Calculated properties

Task: estimate the PBEsol result for defect-free fcc Cu (pulled normal to (410) at 0 K with the lateral lattice held and no shear, in its smallest cell, which allows no slip, tension positive).
Answer: normal stress (at 0% strain) 0.0 GPa, normal stress (at 3% strain) 5.8 GPa, normal stress (at 6% strain) 10.6 GPa, normal stress (at 9% strain) 14.6 GPa, normal stress (at 12% strain) 17.8 GPa and normal stress (at 15% strain) 20.4 GPa